First-principles data

compound  symmetry  case  functional  remark  E_f [eV]
Ga2RaSiSe6  P1, triclinic  V_Se[0] (site 3 of 6), relative to the pure elements, supercell of 30 atoms  DFT-PBEsol  -  1.78
ytterbium platinum antimonide YbPtSb  F-43m, cubic  Pt_Yb[0], relative to the pure elements, supercell of 24 atoms  DFT-r2SCAN  doubtful  3.53
Sc3Cd2InO8  Cm  neutral Li interstitial, 28-atom cell, from the pure elements  DFT-r2SCAN  -  -0.24
zinc indium tin oxide ZnIn2SnO6  R3, rhombohedral  Sn_i[0], relative to the pure elements, supercell of 40 atoms  DFT (LDA)  doubtful: it includes the strain energy of another functional's geometry  5.16
HZn2BO4  P21, monoclinic  V_O[0] (site 4 of 4), relative to the pure elements, supercell of 32 atoms  DFT-PBEsol  -  5.01
Ba2Sr7  P-31m  neutral Ba-on-Sr antisite (next to 6 Ba and 6 Sr), 27-atom cell, Ba-rich  DFT-r2SCAN  -  0.09
In3GaSe2S2  Cm  neutral S interstitial, 24-atom cell, from the pure elements  optB86b-vdW  doubtful: it includes the strain energy of another functional's geometry  1.10
magnesium gallium tin oxide MgGa2SnO6  P-3m1, trigonal  Mg_Ga[0], relative to the pure elements, supercell of 40 atoms  mBEEF  doubtful: it includes the strain energy of another functional's geometry  0.15
MgGa2 intermetallic  Fd-3m, cubic  V_Ga[0], 48-atom cell, Ga-rich growth conditions  BLYP  doubtful: it includes the strain energy of another functional's geometry  -1.27
barium cobalt germanide Ba3Co4Ge4  I-43m, cubic  Co_i[0], relative to the pure elements, supercell of 33 atoms  AM05  doubtful: it includes the strain energy of another functional's geometry  2.14
TiRhCo4  F-43m  neutral Co vacancy, 24-atom cell, from the pure elements  AM05  doubtful: it includes the strain energy of another functional's geometry  1.41
Hf2Co6B  P4/mmm  neutral B vacancy, 36-atom cell, from the pure elements  MACE-MPA-0 (machine-learned potential)  -  1.10
ordered HfSe1.75Te0.25  P3m1, trigonal  V_Hf[0] (site 4 of 4), relative to the pure elements, supercell of 36 atoms  rev-vdW-DF2  -  6.89
AlGa3P3As  Pm, monoclinic  Ga_P[0] (next to 2 Al and 2 Ga), relative to the pure elements, supercell of 32 atoms  r2SCAN+SOC  -  3.41
Sn3TeSe3  P21/m, monoclinic  V_Se[0] (4-fold site), relative to the pure elements, supercell of 28 atoms  DFT-HSE06  doubtful: it includes the strain energy of another functional's geometry  0.74
AuTi4C2Sb  P-6m2, hexagonal  Au_Sb[0], relative to the pure elements, supercell of 32 atoms  DFT-PBEsol  -  -0.55